At the rev-vdW-DF2 level, the reaction Ru(CH2CHCH2)2* → Ru(CH2CHCH2)(CH2CCH2)* + H* on Ru(0001) (remark: this method missed its lab check) shows an activation barrier from the adsorbed reactant of 0.46 eV.
At the r2SCAN+rVV10 on rescaled rev-vdW-DF2 geometries level, inward B transport at the spin-polarized, ferromagnetic Ni(111) surface (2.1 B atoms/nm², from its most stable site up to 2.15 Å deep to that 2.15 to 4.3 Å deep) (remark: not checked against measurements) shows an overall barrier (without zero-point energy) of 1.83 eV.
According to LAK on r2SCAN geometries, a Ga atom (bonded to 5 O at 1.84 to 2.00 Å) in amorphous Ga-Zn oxide (Ga:Zn = 2:1) (defect-free, quenched sample 4) (remark: such values missed their lab check; a learned potential made the glass) has a quadrupole coupling C_Q of ⁷¹Ga of 4.8 MHz.
At the r2SCAN level, the rearranged defect that replaces one Zr with B in ZrSi2 (space group Cmcm) (remark: not checked against measurements) shows a formation energy relative to that of B's most stable site (extreme Zr-rich limit, where a native defect costs no energy) of 4.66 eV, a formation energy relative to that of B's most stable site (extreme Si-rich limit, where a native defect costs no energy) of 0.00 eV and a formation energy relative to that of B's most stable site (chemical potentials midway between their two extremes) of 2.31 eV.
According to rev-vdW-DF2, solid B3S3Br3 (SMILES BrB1SB(Br)SB(Br)S1) (molecular crystal, space group P21/c, 4 formula units per primitive cell) (remark: this method missed its lab check on differences between like compounds; this functional's sublimation energies depend on the pseudopotentials) has a static sublimation energy (no vibrations) of 96.5 kJ/mol, a sublimation enthalpy at 298 K of 91.9 kJ/mol, an energy to separate the crystal into unrelaxed molecules of 96.7 kJ/mol and an energy change of a free molecule on relaxing from its shape in the crystal of -0.2 kJ/mol.
According to HSE06 on r2SCAN geometries, a Ga atom (bonded to 4 O; 3.66 Å from the defect) at an O vacancy holding one H (charge -1; as H on metal; the missing O was bonded to 1 Ga and 3 Zn; nearest metals Zn at 1.7 Å, Ga at 1.8 Å, Zn at 2.1 Å, Zn at 2.1 Å and Ga at 3.4 Å) in a-InGaZnO (In:Ga:Zn = 1:3:6) (remark: such values missed their lab check; a learned potential made the glass; it may ionize in a larger cell; metals trap two of the electrons, and in HSE06 such forms are almost never as stable as charge +1) has a quadrupole coupling C_Q of ⁷¹Ga of 20.2 MHz.
According to r2SCAN, a periodically ordered alloy containing 1 Si_Ti per 8 Ti lattice sites in TiN (space group Fm-3m) (neutral Ti7SiN8 cell of symmetry Fm-3m, in tension along [100], other stresses relaxed) has a transverse strain (perpendicular to the load and to [010], at 1% tensile strain) of -0.2 %, a transverse strain (perpendicular to the load and to [010], at 2.5% tensile strain) of -0.4 %, a transverse strain (perpendicular to the load and to [010], at 5% tensile strain) of -0.8 %, a transverse strain (perpendicular to the load and to [010], at 7.5% tensile strain) of -1.2 %, a transverse strain (perpendicular to the load and to [010], at 10% tensile strain) of -1.5 % and a transverse strain (perpendicular to the load and to [010], at 12.5% tensile strain) of -1.8 %.
According to r2SCAN, a Se(O) center in B4 ZnO (in its lowest form at each charge) (remark: not checked against measurements) has a relaxation volume (charge +2, Fermi level at the valence band top) of 22.1 Å³, a relaxation volume (charge +2, Fermi level at the conduction band bottom) of 25.3 Å³, a slope of the formation energy with tensile biaxial strain in the (001) plane (charge +2, Fermi level at the valence band top) of -270 meV/%, a slope of the formation energy with tensile strain under uniaxial stress along [100] (charge +2, Fermi level at the valence band top, minimum over orientations) of -84 meV/% and a slope of the formation energy with tensile strain under uniaxial stress along [100] (charge +2, Fermi level at the valence band top, maximum over orientations) of -64 meV/%.
At the LAK with a full core hole on r2SCAN geometries level, an O atom (of a hydroxyl; neighbours Ga at 1.86 Å (which has 4 O), Ga at 1.95 Å (5 O); H at 1.009 Å; 1.01 Å from the defect) at interstitial H (charge +1; as a hydroxyl; nearest metals Ga at 2.4 Å, Ga at 2.4 Å, Ga at 2.6 Å, Ga at 2.7 Å and Ga at 3.4 Å) in amorphous Ga2O3 (remark: such values missed their lab check; a learned potential made the glass) shows a shift of the onset of the O K-edge absorption (relative to the same atom without the defect) of 2.92 eV and a shift of the centroid of the O K-edge absorption (relative to the same atom without the defect) of 1.32 eV.
At the DLPNO-CCSD(T)/CBS//B3LYP-D4 plus ωB97M-V/SMD solvation level, water attack on the SiN_x model cluster SiF3-N(SiH3)2 in the aqueous phase with rupture of the Si–N bond (no further explicit waters, etchant at 1 mol/L, associative path) (remark: this method missed its lab check) shows a Gibbs energy of the reactant complex relative to the separated reactants (25 °C) of 21.3 kJ/mol, a Gibbs energy of the first transition state relative to the separated reactants (Si-O forms, 25 °C) of 31.0 kJ/mol, a Gibbs energy of the first intermediate relative to the separated reactants (adduct, 25 °C) of 30.9 kJ/mol, a Gibbs energy of the second transition state relative to the separated reactants (H transfer, 25 °C) of 124.5 kJ/mol, a Gibbs energy of the second intermediate relative to the separated reactants (adduct, 25 °C) of 9.5 kJ/mol and a Gibbs energy of the third transition state relative to the separated reactants (Si-N breaks, 25 °C) of 13.2 kJ/mol.
At the one-shot HSE06 on r2SCAN+rVV10 orbitals and geometries level, a nonpolar o-phase (Pbcn) Hf0.5Zr0.5O2 (111) film with 5 layers of metal ions and vacuum on both sides (indexed on a 4.9 × 5.7 × 5.2 Å cell, Hf and Zr in alternate planes, in-plane lattice relaxed, with areas as cut, bare) (remark: not checked against measurements; the film left that phase as it relaxed, and what it became depends on the search; the k-mesh can miss a band edge) shows an ionisation energy (mean of both faces) of 7.91 eV, an electron affinity (mean of both faces) of 2.12 eV and a calculated band gap (counting any surface states) of 5.78 eV.
At the LAK on r2SCAN geometries level, an In atom (neighbours O at 2.10, 2.11, 2.21, 2.25 and 2.35 Å; nearest metal Zn at 3.09 Å; 2.03 Å from the defect) at an O vacancy with one H 3.6 Å away (charge 0; as H on metal; the missing O was bonded to 3 In; the metals nearest to the vacant site are In at 2.0 Å, In at 2.0 Å, In at 2.7 Å, In at 3.4 Å and In at 3.5 Å) in non-crystalline In-Zn oxide of metal composition In:Zn = 2:1 (remark: not checked against measurements; a learned potential made the glass; it may ionize in a larger cell; the isotropic part lacks core polarization; this form is never the stable one in HSE06) shows an isotropic ¹¹⁵In hyperfine coupling of 606 MHz, a principal ¹¹⁵In hyperfine value (smallest in size) of 575 MHz, a principal ¹¹⁵In hyperfine value (middle in size) of 578 MHz and a principal ¹¹⁵In hyperfine value (largest in size) of 665 MHz.
At the r2SCAN on HSE06 geometries level, Si on Hf's site next to Ti on Hf's site in HfO2 (space group Pca21) (charge -3, spin 3/2, about C1 symmetry, nucleus: Si with 3 O at 1.67 to 1.70 Å, part of the defect, 3.24 Å from the atom with the most spin) (remark: a state with opposed spins is lower; the ground state is unsure; the electron may be partly the host's own) shows a net spin on the atom (in its Voronoi cell) of 0.607 electrons.
According to HSE06-D3(BJ)//r2SCAN+rVV10, the reaction PH2C(CH3)3(g) → PHC(CH3)3* + H* (dissociative adsorption) at two atoms of one trimer (bare As and bare As) on clean InAs(111)B-2×2 (1.92 nm² cell) (remark: not checked against measurements) has an adsorption energy before reaction (negative if bound) of -0.60 eV and a reaction energy (from the separated reactants to the product) of -0.53 eV.
According to rev-vdW-DF2, atomic chlorine incorporated interstitially just below the Sc-terminated (010) facet of ScSi (axes c < a < b, 1.7 Cl atoms/nm², most stable site 2.15 to 4.3 Å deep) (remark: metastable, as a structure with a displaced host atom lies over 1 eV lower) has a height of Cl above the clean surface's top atoms of -3.78 Å, a distance from Cl to the nearest Sc of 2.38 Å, a distance from Cl to the nearest Si of 2.61 Å and a Bader charge of Cl of -0.99 e.
At the HSE06 level, a Cl(S) center in stibnite Sb2S3 (space group Pnma) (on the 4c site with 3 Sb neighbours at a mean 2.75 Å) (remark: this method missed its lab check) shows a highest stable charge of 1 e and a lowest stable charge of -1 e.
At the HSE06 level, Sn substituting for Zn near the a-Al2O3/a-InGaZn4O7 interface (1.4 Å into the amorphous InGaZn4O7 from interface 2, at a site bonded to 4 O) (remark: one site in one model; the glass itself may hold the carrier; includes a wider rearrangement of the stack; not converged with the cell's size; this method missed its lab check; includes rebonding) shows a mass-weighted displacement ΔQ between the charge states (+2/0) of 32.4 amu^½ Å.
At the r2SCAN+rVV10 level, the reaction O-Fe(acac)2* + H2O → O-Fe(OH)(acac)* + Hacac (co-reactant's ligand exchange; following O-H* + Fe(acac)3 → O-Fe(acac)2* + Hacac; the grafted Fe is bonded to one O of the surface) on α-cristobalite SiO2(101) surface with a single-silanol density of 4.9 nm⁻² (1.63 nm² cell) (remark: this method missed its lab check on barriers; a higher saddle may lie on the way; a lower path may exist) shows an activation barrier (from the adsorbed state) of 0.98 eV, a transition-state energy (relative to the separated reactants) of 0.11 eV, a reverse barrier (from the adsorbed products) of 0.05 eV and an overall barrier (largest rise from any state to a later one, desorption included) of 1.65 eV.
According to r2SCAN, an interstitial Co atom in Si-rich hydrogenated amorphous silicon nitride (a-SiN:H) containing 13 at.% H (charge +1, mean over cells) (remark: the glass is a bond-switching model) has a net spin moment (at the transition state of migration) of 1 μB, a distance from Co to its nearest atom (at the transition state of migration) of 1.79 Å and a strain energy of the glass (at the transition state of migration) of 1.80 eV.
At the binary-encounter-Bethe (BEB) theory on G0W0 levels//ωB97X-D3(BJ) level, gaseous GaMe(SMe) (name: (methanethiolato)(methyl)gallium) (remark: not checked against measurements) shows an electron energy at the peak of the ionization cross section of 66 eV.
At the LAK on r2SCAN geometries level, an O atom (bonded to 2 Ga and 1 Zn; 2.36 Å from the defect) at an O vacancy holding two H (charge +2; as one H on metal and a hydroxyl; the missing O was bonded to 2 Ga and 1 Zn; nearest metals Ga at 1.7 Å, Ga at 1.9 Å, Zn at 2.3 Å, Zn at 2.7 Å and Ga at 3.4 Å) in non-crystalline Ga-Zn oxide of metal composition Ga:Zn = 1:1 (remark: such values missed their lab check; a learned potential made the glass) shows a quadrupole coupling C_Q of ¹⁷O of 4.27 MHz.
According to PBE0-D3(BJ)//ωB97X-D3(BJ), an intermediate of the gas-phase ligand exchange Sc(acac)3 + AlH3 → ScH(acac)2 + AlH2(acac) (singlet, with both the old and the new bonds, off the path; acac: acetylacetonate) (remark: not checked against measurements) has an enthalpy at 298 K relative to the separated reactants of -111.9 kJ/mol.
At the LAK on r2SCAN geometries level, an O atom (bonded to 4 In; 3.71 Å from the defect) at interstitial H (charge +1; as a hydroxyl; nearest metals In at 2.7 Å, In at 2.7 Å, In at 2.9 Å, Zn at 3.1 Å and In at 3.1 Å) in a-InGaZnO (In:Ga:Zn = 10:1:1) (remark: such values missed their lab check; a learned potential made the glass) shows a quadrupole coupling C_Q of ¹⁷O of -2.17 MHz.
At the RPBE//r2SCAN+rVV10 level, the reaction H2O(g) → OH* + H* (dissociative adsorption; OH goes to the Ge adatom and H to the Ge rest atom) at an adatom and the nearest rest atom (bare Ge and bare Ge) on clean Ge(111)-2×2 adatom surface (1.66 nm² cell) (remark: not checked against measurements) shows an adsorption energy before reaction (negative if bound) of -0.04 eV and a reaction energy (from the separated reactants to the product) of -0.30 eV.
According to ωB97X-D3(BJ), the reactant complex of the gas-phase ligand exchange Sn(N(CH3)2)4 + Al(CH3)3 → Sn(N(CH3)2)3(CH3) + Al(N(CH3)2)(CH3)2 (singlet) has a Sn-N distance (bond that the reaction breaks) of 2.10 Å, a Sn-N Mayer bond order (bond that the reaction breaks) of 0.67, a Al-C distance (bond that the reaction breaks) of 1.99 Å, a Al-C Mayer bond order (bond that the reaction breaks) of 1.02, a Sn-C distance (bond that the reaction forms) of 3.42 Å and a Sn-C Mayer bond order (bond that the reaction forms) of 0.08.
At the r2SCAN on HSE06 geometries level, a nearest-neighbor Si(Al)–Ca(Al) pair in alpha-Al2O3 (space group R-3c) (charge +2, spin 1, about C1 symmetry, nucleus: Al with 6 O at 1.80 to 2.15 Å, 5.86 Å from the atom with the most spin) (remark: the isotropic part lacks core polarization) shows an isotropic ²⁷Al hyperfine coupling a of -9.39 MHz and an axial ²⁷Al hyperfine coupling b (A∥ = a + 2b) of 0.17 MHz.
At the PBEsol ΔSCF on r2SCAN geometries level, a nearest-neighbor V(As)–C(As) pair in zinc blende AlAs (space group F-43m) (charge 0, atom: As with 4 Al at 2.46 to 2.49 Å, 3.9 Å from the defect) (remark: such values missed their lab check; one k-point can split like atoms by about 0.3 eV) shows a core-level As 3d binding-energy shift (relative to the perfect crystal) of 0.11 eV.
At the rev-vdW-DF2 level, an ordered monolayer of the carboxylic acid C9H18O2 (R-COOH → RCOO* + H*, R = octyl, H* on a surface anion) on bare TiO2(110) in the rutile structure (2.61 molecules per nm², 1 per cell) (remark: sensitive to the slab's thickness) shows a number of gauche bonds in the tails of 0 per cell, a mean number of bonds to the surface of 2 per molecule and a mean bond length from the molecule's O to the surface's Ti of 2.08 Å.
At the rev-vdW-DF2 level, AlCl3* → AlCl2* + Cl* on Al-terminated Al3Ta(110) with 8.6 Cl nm⁻² preadsorbed (1.4 nm² cell) (remark: this method missed its lab check on clean surfaces' barriers; the surface itself rearranges; the layer rearranges into a higher form than its reference, and a lower one may exist; an adsorbed state may be short-lived; the layer has a lower arrangement that the search missed; the barrier may be far too high, as the path may not begin at the reactant's lowest pose; may include a further rebuilding of the surface; no saddle, and the path may rise further) shows an energy of the proposed path's top above the adsorbed reactant of 1.08 eV.
At the HSE06 level, a Mo(Zr) center in monoclinic ZrO2 (charge -1, spin 3/2, about C1 symmetry, nucleus: Zr with 7 O at 2.06 to 2.27 Å, 3.18 Å from the atom with the most spin) (remark: not checked against measurements) shows a quadrupole coupling eQVzz/h of ⁹¹Zr of -22.0 MHz and a field-gradient asymmetry η of 0.06.
At the r2SCAN+rVV10 level, a bilayer of α-In2Se3-type In2S3 (fourfold side up) on α-In2Se3-type In2S3 (fourfold side down) in AbBcA AcBbA stacking (at +2% biaxial strain, sites lettered from the bottom, anions in capitals) (remark: not checked against measurements) shows an energy relative to AbBcA BaCcB stacking of 106.25 meV per unit cell and an interlayer spacing between the facing atomic planes of 3.808 Å.
At the RPBE level, an individual Cu adatom at the Zn(0001) B-step with triangular microfacets (remark: the same calculation in r2SCAN+rVV10 missed its lab check on barriers) shows a hopping barrier on the upper terrace of 0.045 eV, a hopping barrier along the step's foot of 0.348 eV, a barrier for descending the step by a hop, from its upper edge of 0.032 eV, a Ehrlich-Schwoebel barrier by a hop (descent saddle less terrace saddle) of -0.012 eV, a barrier for descending the step by exchange, from its upper edge of 0.032 eV and a Ehrlich-Schwoebel barrier by exchange (descent saddle less terrace saddle) of -0.012 eV.